Calculated properties

At the HSE06 hybrid DFT level, In2Mg13PbAg4Te20 in P1, no. 1 shows a calculated minimum vertical gap between the valence and conduction bands of 0.84 eV and a calculated E_g^SOC of 0.66 eV.

According to a search for surface states (r2SCAN), Al2Ga8Be6Mg3N16 in P-3m1, no. 164 has a calculated total in-gap energy width of surface states of 0.32 eV, a calculated intrusion of filled surface bands into the bulk gap of 0.00 eV and a calculated extent of unoccupied surface states into the band gap of 0.32 eV.

At the r2SCAN meta-GGA level, V2NbO6 in Pmn21, no. 31 shows a volume per atom of 10.6 A^3/atom.

According to r2SCAN meta-GGA, NiTa3S6 in P6322 has a maximum local magnetic moment of 1.19 μB, a μ_0M of 0.00 T, an absolute spin polarisation at the Fermi level of 0.00 % and an E(lowest non-FM order) − E(FM) of -14 meV per magnetic atom.

According to r2SCAN+D4, AsPSe3 in P21/c, no. 14 has a formation energy from the elements of -0.06 eV/atom.

According to r2SCAN meta-GGA, Ti5C4N in Cmcm, no. 63 has a magnetization M of 0.00 μB per atom.

According to r2SCAN+rVV10, Be2GeSiAs4 in P21 has a density ρ of 4.53 g/cm³ and an atomisation energy per atom of 3.87 eV/atom.

According to HSE06 hybrid DFT, Sb2O5 in C2/c, no. 15 has a calculated energy band gap of 2.44 eV. Measurements on Sb2O5 (phase not stated) find a band gap of 3.0 eV (anodic passive film on the metal).

According to DFT (PBEsol), Ho5Pt3 in P4/ncc (remark: 4f levels left out) has a calculated energy band gap of 0.00 eV.

According to r2SCAN+rVV10, InZnAsTe in Pmn21, no. 31 has a donor level depth E_C − E_D (hydrogenic model) of 5.2 meV, a donor Bohr radius of 108.5 Å and an ε_static (point-charge screening) of 12.7.

According to r2SCAN+rVV10, Ag2ZrCl6 in P42/mnm has a magnetization M of 0.00 μB per atom.

At the r2SCAN meta-GGA level, Co3Ta2Si in P63/mmc, no. 194 shows a formation energy from the elements of -0.40 eV/atom.

According to G0W0 with spin-orbit coupling, Bi3SbSe6 in P21/m, no. 11 has a calculated energy band gap of 1.02 eV.

At the r2SCAN+U level, WLaO4I in Pc, no. 7 shows a magnetization M of 0.00 μB per atom.

According to r2SCAN+rVV10, La4Te3 in I-43d, no. 220 has a G of 34 GPa and an elastic modulus of 87 GPa.

According to HSE06+D3, Mo3HfSe8 in P3m1, no. 156 has a calculated energy band gap of 0.00 eV.

At the HSE06 hybrid DFT level, GdMg3BeB7F32 in P1, no. 1 shows a calculated minimum vertical gap between the valence and conduction bands of 8.76 eV.

According to r2SCAN+rVV10, the Rh3MgB (210) surface in Pm-3m, no. 221 has a surface energy per unit area of 2.39 J m-2.

According to r2SCAN meta-GGA, BeB2 in Cmcm, no. 63 has a magnetization M of 0.00 μB per atom.

According to r2SCAN+rVV10, Sn4Ga3CdCsTe4 in P-3m1, no. 164 has a volume per atom of 37.0 A^3/atom.

According to r2SCAN meta-GGA, PtTbGe in Pnma, no. 62 has a formation energy from the elements of -1.24 eV/atom.

According to r2SCAN+D4, As2Te3 in P21/m, no. 11 has a density ρ of 5.99 g/cm³. Experimentally, As2Te3 (monoclinic, C2/m) has a density of 6.25 g/cm³.

According to r2SCAN+rVV10, BaY2O4 in Pmmn has a bulk modulus K of 94 GPa.

At the r2SCAN meta-GGA level, IrZr in Pmma, no. 51 shows a G of 52 GPa and an elastic modulus of 144 GPa.

According to PET-MAD corrected by r2SCAN+U, by classical dynamics, BiBaRbF6 in Cm, no. 8 (element: F, temperature: 800, vacancies: 0) has a log₁₀ D*_F (800 K, perfect crystal, MD with DFT-corrected potential, value or upper limit) of -5.04 cm²/s, a log σ_ion (or upper bound) for F in the ideal lattice at T = 800 K of 0.07 log₁₀ of S/cm and an E_a for F diffusion (perfect lattice, DFT-corrected MLIP-MD) of 0.26 eV.

According to DFT-LDA, PtSbAs in Pnma, no. 62 has a G of 38 GPa and an elastic modulus of 100 GPa.

At the r2SCAN+rVV10 level, a neutral Se vacancy (V_Se) in Hg2Ba9Se9 in I4/mmm, no. 139 shows a vacancy-induced change in total magnetic moment of 0.00 μB.

According to r2SCAN meta-GGA, V2LaCsO7 in P63/mmc, no. 194 has a magnetization M of 0.00 μB per atom.

According to HSE06 hybrid DFT, Hf3TiGe7TcF32 in P1, no. 1 has a calculated energy band gap of 3.50 eV.

According to r2SCAN meta-GGA, GaInN2 in Pna21, no. 33 has a bulk modulus K of 166 GPa.

At the r2SCAN+rVV10 level, the (310) surface of Gd5IrSb4 in I4/m shows a WF of 4.22 eV.

According to r2SCAN+rVV10, Ba5(BO3)3Br in Pnma has a magnetization M of 0.00 μB per atom.